Computed values

compound & system & method & remark & result \\
\hline
bare Ru(0001) & reaction Ru(tmm)(CO)3 → C7H5O3Ru* + H* (by C-H scission; Ru(tmm)(CO)3 = tricarbonyl(trimethylenemethane)ruthenium) at a full inhibitor layer of hexafluoroacetylacetone (enol) (bound by Hhfac → C5HO2F6* + ½ H2; 2.5 per nm²), less one molecule per cell,, 1.57 nm² cell & r2SCAN+rVV10 & the inhibitors move aside, over an unknown barrier & Bader charge of the reacting C atom at the transition state -0.37 e; Bader charge of the reacting H atom at the transition state -0.01 e \\
pristine Cu(111) & reaction HfCl4 → HfCl3* + Cl* at a full inhibitor layer of butylamine (bound by BuNH2 → C4H10N* + ½ H2; 6.1 per nm²), 1.48 nm² cell, gas at 10 Pa & transition-state theory on r2SCAN+rVV10 & not checked against measurements; an inhibitor lifts off the surface, over an unknown barrier; from a constrained structure, not a true saddle; includes a rearrangement of the surface; the inhibitors move aside, over an unknown barrier; the top may be a constrained point on the way into the layer; with estimated vibrations & Arrhenius activation energy of the reaction from the adsorbed state (250 °C) 0.76 eV; log10 of the prefactor of the reaction from the adsorbed state in s⁻¹ (250 °C) 12.1; log10 of the rate constant of the reaction from the adsorbed state in s⁻¹ (250 °C) 4.7; log10 of the reaction probability per collision (250 °C) -10.0 \\
a-Si$_3$N$_4$ slab terminated by NH$_2$ (4.3 nm⁻²) and NH (4.3 nm⁻²) & bis(ethylcyclopentadienyl)ruthenium adsorbed on a full inhibitor layer of pinacolborane (bound by HBpin + H* → BC6H12O2* + H2; 1.7 per nm²), 1.16 nm² cell & transition-state theory on HSE06-D3(BJ)//r2SCAN+rVV10 & not checked against measurements; one patch of a glass that a learned potential made; the slab has a lower form; with estimated vibrations & Arrhenius activation energy of molecular desorption (250 °C) 0.66 eV; log10 of the rate constant of molecular desorption in s⁻¹ (150 °C) 10.3; log10 of the rate constant of molecular desorption in s⁻¹ (250 °C) 11.9; log10 of the rate constant of molecular desorption in s⁻¹ (350 °C) 12.9 \\
pristine W(110) & reaction Hf(NMe2)4 → C8H23HfN4* + H* (by C-H scission; Hf(NMe2)4 = tetrakis(dimethylamido)hafnium) at a full inhibitor layer of 1-hexene (bound by BuCHCH2 → C6H11* + ½ H2; 3.4 per nm²), 1.48 nm² cell, gas at 10 Pa & transition-state theory on optB88-vdW//r2SCAN+rVV10 & not checked against measurements; assumes that the H is carried off; the inhibitors move aside, over an unknown barrier; with estimated vibrations & log10 of the net rate per site in s⁻¹, ignoring competing reactions (150 °C) -11.8; log10 of the net rate per site in s⁻¹, ignoring competing reactions (250 °C) -10.9; log10 of the net rate per site in s⁻¹, ignoring competing reactions (350 °C) -10.2 \\
amorphous MoO3 with 4.1 OH per nm² (a model of molybdenum's native oxide) & reaction [C2H5O]* + MoO2Cl2 → Cl* + [C2H5O]MoO2Cl at a full inhibitor layer of ethanol (bound by EtOH + OH* → C2H5O* + H2O; 3.4 per nm²), less one molecule per cell,, 1.46 nm² cell & optB88-vdW//r2SCAN+rVV10 & not checked against measurements; from a constrained structure, not a true saddle; one patch of a glass that a learned potential made; the constraint may raise the top; the products lie above the transition state & transition-state energy (relative to the separated reactants) -0.44 eV \\
pristine Co(0001) & reaction C5H14NSi* → CH3* + C4H11NSi* at a full inhibitor layer of (dimethylamino)trimethylsilane (bound by SiMe3(NMe2) → SiC5H14N* + ½ H2; 2.0 per nm²), 1.47 nm² cell & transition-state theory on optB88-vdW//r2SCAN+rVV10 & r2SCAN+rVV10 missed its lab check on layers' densities and losses; faster ways of decomposing weren't searched; the product can fall back, so it assumes a further step that takes 1 s; the products may lie far above their lowest places; with estimated vibrations & log10 of the net rate per site in s⁻¹, ignoring competing reactions (150 °C) -3.3; log10 of the net rate per site in s⁻¹, ignoring competing reactions (250 °C) -2.9; log10 of the net rate per site in s⁻¹, ignoring competing reactions (350 °C) -2.6; log10 of the net rate per site in s⁻¹, ignoring competing reactions (450 °C) -2.4 \\
non-crystalline SiO$_2$ with 4.1 surface OH groups per square nanometer & reaction O-H* + Ru(EtCp)2 → O-Ru(EtCp)* + EtCpH (Ru(EtCp)2 = bis(ethylcyclopentadienyl)ruthenium) at a full inhibitor layer of (tert-butyl)(dimethylamino)dimethylsilane (bound by SiMe2(tBu)(NMe2) + H* → SiC6H15* + C2H7N; 2.1 per nm²), 1.45 nm² cell, gas at 10 Pa & transition-state theory on optB88-vdW//r2SCAN+rVV10 & not checked against measurements; an unconfirmed saddle; one patch of a glass that a learned potential made; the slab has a lower form; with estimated vibrations & Arrhenius activation energy of the reaction from the adsorbed state (250 °C) 2.28 eV; log10 of the rate constant of the reaction from the adsorbed state in s⁻¹ (250 °C) -10.9; log10 of the reverse rate constant in s⁻¹ (250 °C) 12.9; log10 of the reaction probability per collision (250 °C) -19.3 \\
amorphous HfO2 with 6.7 OH per nm² & tetrakis(ethylmethylamido)hafnium adsorbed on a full inhibitor layer of ethanol (bound by EtOH + OH* → C2H5O* + H2O; 5.9 per nm²), 1.19 nm² cell & r2SCAN+rVV10 & crowded by its periodic images; one patch of a glass that a learned potential made & shortest distance from the molecule's H to an inhibitor's H 2.14 Å; height of the precursor's Hf above the undisturbed layer's top heavy atom 1.6 Å; net Bader charge of the adsorbed molecule 0.01 e \\
hydroxylated rutile-type SnO$_2$(110) with 4.7 μ1-OH and 4.7 μ2-OH per nm² & reaction O-[C3H9Si]* + HfCl4 → O-HfCl3* + [C3H9Si]Cl at a full inhibitor layer of (dimethylamino)trimethylsilane (bound by SiMe3(NMe2) + H* → SiC3H9* + C2H7N; 2.3 per nm²), less one molecule per cell,, 1.29 nm² cell & optB88-vdW//r2SCAN+rVV10 & not checked against measurements; sensitive to the slab's thickness & reaction energy (from the separated reactants to the adsorbed products) -0.78 eV; reaction energy (from the separated reactants to the separated products) -0.35 eV \\
bare a-Al$_2$O$_3$ & tricarbonyl(trimethylenemethane)ruthenium adsorbed on a full inhibitor layer of aniline (bound by aniline → C6H6N* + H*; 2.7 per nm²), 1.11 nm² cell & transition-state theory on rev-vdW-DF2//r2SCAN+rVV10 & not checked against measurements; one patch of a glass that a learned potential made; with estimated vibrations & Arrhenius activation energy of molecular desorption (250 °C) 0.76 eV; log10 of the rate constant of molecular desorption in s⁻¹ (150 °C) 8.5; log10 of the rate constant of molecular desorption in s⁻¹ (250 °C) 10.3; log10 of the rate constant of molecular desorption in s⁻¹ (350 °C) 11.4 \\
pristine Pt(111) & reaction C4H7O* → C4H6O + H* at a full inhibitor layer of butanal (bound by butanal → C4H7O* + ½ H2; 5.4 per nm²), 1.67 nm² cell & transition-state theory on r2SCAN+rVV10 & this method missed its lab check on layers' densities and losses; the reference surface relaxed to a lower form & Arrhenius activation energy of the forward reaction (250 °C) 0.90 eV; log10 of the prefactor of the forward reaction in s⁻¹ (250 °C) 12.8; log10 of the rate constant of the forward reaction in s⁻¹ (250 °C) 4.2; log10 of the reverse rate constant in s⁻¹ (250 °C) 6.4 \\
bare TiN(100) surface & reaction C2F3O2* → CF3* + CO2 at a full inhibitor layer of CF3COOH (bound by CF3COOH → C2O2F3* + ½ H2; 5.6 per nm²), 1.78 nm² cell & transition-state theory on r2SCAN+rVV10 & this method missed its lab check on layers' densities and losses; a higher saddle may lie on the way; with estimated vibrations & Arrhenius activation energy of the forward reaction (250 °C) 2.98 eV; log10 of the prefactor of the forward reaction in s⁻¹ (250 °C) 13.2; log10 of the rate constant of the forward reaction in s⁻¹ (250 °C) -15.5; log10 of the reverse rate constant in s⁻¹ (250 °C) 2.7 \\
wurtzite CoO(0001) with 5.7 bridging OH per nm² (a model of native cobalt oxide) & reaction Mo(cht)(CO)3 → C10H7MoO3* + H* (by C-H scission, and then H2O leaves to the gas, taking the surface's OH with it; Mo(cht)(CO)3 = tricarbonyl(cycloheptatriene)molybdenum), 1.40 nm² cell, gas at 10 Pa & transition-state theory on rev-vdW-DF2//r2SCAN+rVV10 & this method missed its lab check on sticking probabilities; a lower path may exist; this method nearly closes the oxide's gap & log10 of the reverse rate constant in s⁻¹ (250 °C) 8.2; log10 of the reaction probability per collision (250 °C) -8.3 \\
OH-terminated disordered RuO$_2$ layer on Ru(0001) at 3.8 OH/nm², modelling native ruthenium oxide & reaction RuCp2 → Ru(C5H5)* + C5H5* (RuCp2 = bis(cyclopentadienyl)ruthenium), 1.57 nm² cell & r2SCAN+rVV10 & this method missed its lab check on barriers; a lower path may exist; a structure isn't fully relaxed; one patch of a glass that a learned potential made; the saddle may be that of another motion & activation barrier (from the adsorbed state) 1.58 eV; transition-state energy (relative to the separated reactants) 0.47 eV \\
(0001) face of AlN with NH$_2$ on three quarters of the surface aluminum atoms and NH$_3$ on the remainder, after MoOCl$_4$ converts one N-H* site to N-MoOCl$_3$* with loss of HCl & H2 adsorbed, 1.00 nm² cell & HSE06-D3(BJ)//r2SCAN+rVV10 & not checked against measurements; the polar slab has an unscreened field; the precursor's own reaction is doubtful & molecular adsorption energy (negative if bound) -0.12 eV \\
hydroxylated w-ZnO(0001) with 5.6 bridging OH nm⁻² & reaction O-H* + Hf(NMe2)4 → O-Hf(NMe2)3* + HNMe2 (Hf(NMe2)4 = tetrakis(dimethylamido)hafnium) at a full inhibitor layer of (dimethylamino)trimethylsilane (bound by SiMe3(NMe2) + H* → SiC3H9* + C2H7N; 2.8 per nm²), 1.44 nm² cell, gas at 10 Pa & transition-state theory on optB88-vdW//r2SCAN+rVV10 & not checked against measurements; the polar slab has an unscreened field; with estimated vibrations & log10 of the rate constant of the reaction from the adsorbed state in s⁻¹ (250 °C) -22.8 \\